We ran MS-B86bl on a Ge dopant on a Si site (Ge_Si) in Ti₂VSi₂ in P4/mbm (site fraction 1/12) (remark: doubtful: it includes the strain energy of another functional's geometry) and found that its substitution energy E_sub is 0.18 eV.

When ScNi2Au in P4/mmm is calculated with DFT-HSE06 (remark: doubtful), the DOS near E_F (about ±0.4 eV) is 0.251 states/eV per atom.

When a neutral native Pd interstitial (Pdᵢ) in Cs₂PdAuO₄ in Amm2 (32 atoms/cell) is calculated with r²SCAN+SOC, the DOS near E_F (about ±0.4 eV) is 0.434 states/eV per atom.

When the (010) surface plane of Sc₅ZrP₆ in C2/m (5.6 Å thick film) is calculated with BEEF-vdW, the DOS near E_F (about ±0.2 eV) is 0.499 states/eV per atom.

When a neutral Te vacancy (site 2 of 6) in Cd2HgZn3Te6 in Pm (24-atom cell) is calculated with DFT-r2SCAN, the mean outward displacement of first-shell atoms from the defect site is -0.107 Å and the maximum atomic displacement in the host lattice is 0.841 Å.

We ran DFT (LDA) on the (110) surface plane of SnTe₂ in Pa-3 (10.6 Å thick film) and found that its EA is 3.97 eV.

When neutral antisite Hf on the Zr sublattice (Hf_Zr) (site 3 of 3) in Hf₃Zr₃CN₅ in Pmm2 (relative to the pure elements, supercell of 24 atoms) is calculated with DFT-HSE06 (remark: doubtful: it includes the strain energy of another functional's geometry), the defect formation enthalpy ΔH_f is 0.19 eV.

We ran DFT-r2SCAN on Pb substituting for Ti (3-fold site) in TiO in P-62m (1 in 18) and found that its DOS near E_F (about ±0.4 eV) is 0.208 states/eV per atom.

We ran DD-RSH-CAM on a neutral native Pd interstitial (Pdᵢ) in K₂PdS₂ in Cmc2₁ (30 atoms/cell) and found that its calculated largest E_g near the Fermi energy is 2.645 eV and its calculated energy separation between the highest filled and lowest empty states is 2.645 eV.

We ran DFT-PBEsol on the (001) surface plane of ScMnGe in P4/nmm (20.2 Å thick film) and found that its average nearest-neighbor distance is 2.565 Å, its film thickness t from the outermost nuclear positions is 17.66 Å and its shortest interatomic contact is 2.476 Å.

When the (11-20) surface of LaAuSn in P63mc (4.8 Å film) is calculated with DFT-r2SCAN, the EA is 3.51 eV.

When a F dopant on an O site (F_O) in CaLa₂CrO₆ in R-3 (site fraction 1/18) is calculated with DFT-r2SCAN, the spin polarization near the Fermi level is 100 %, the total magnetization of the cell is 7 Bohr magnetons and the maximum local spin moment is 2.170 Bohr magnetons.

We ran DFT (LDA) on BaSrAg₂Te₂F₂ in P4mm and found that its calculated largest E_g near the Fermi energy is 1.167 eV and its calculated energy separation between the highest filled and lowest empty states is 1.167 eV.

When neutral antisite Te on the Hf sublattice (Te_Hf) in Hf₂NbTe₂ in I4/mmm (25 atoms/cell) is calculated with r²SCAN+D3(BJ), the DOS near E_F (about ±0.4 eV) is 0.471 states/eV per atom.

We ran DFT-PBEsol on a Mn dopant on a Ni site (Mn_Ni) in CoFeNiO₄ in Imma (site fraction 1/4) (remark: doubtful) and found that its unit cell dimension a is 5.708 Å, its length of lattice vector b is 5.722 Å, its unit-cell parameter c is 8.133 Å, its average distance from the dopant site to its 6 nearest neighbors is 1.920 Å and its per-atom volume change ΔV/V_0 is 0.834 %.

We ran DFT-r2SCAN on Nb₂WCN₂ in P-6m2 and found that its volume is 10.8 Å3/atom.